Simulation summary

La₂VAlO₆ (P4/mmm) was studied in WC, where its mean density of states in a window of roughly ±0.2 eV centred on EF equals 0.196 states/eV per atom, its DOS spin polarization near EF equals 99.93 % and its maximum local spin moment equals 1.299 μB.

Sr₂Pd₄As₃Pb (P4̄m2) was studied in rSCAN, where its mean density of states in a window of roughly ±0.2 eV centred on EF equals 0.545 states/eV per atom.

Within DFT (LDA), MnFe₂Si (Fm3̄m) is found to have a mean density of states in a window of roughly ±0.2 eV centred on EF of 1.009 states/eV per atom, a mean Fermi velocity ⟨vF⟩ of 1.377 10⁵ m/s, a DOS spin polarization near EF of 95.51 %, a maximum local spin moment of 2.319 μB, a spin-orbit-induced magnetic anisotropy energy (positive for an easy axis) of 0.000 meV/atom and a magnetocrystalline anisotropy energy per unit volume (positive values favor an easy axis) of 0.000 MJ/m³.

Within DFT-PBEsol, Ir₂PtAl₃ (P4/mmm) (at the lattice parameters of Co₂PtAl₃) is found to have a mean density of states in a window of roughly ±0.2 eV centred on EF of 0.191 states/eV per atom, a shear modulus (VRH average) of 140.2 GPa, a Young's modulus (Voigt–Reuss–Hill average) of 373.1 GPa, a single-crystal elastic constant C11 of 607.9 GPa, a single-crystal elastic constant C12 of 206.5 GPa and a single-crystal elastic constant C13 of 318.8 GPa.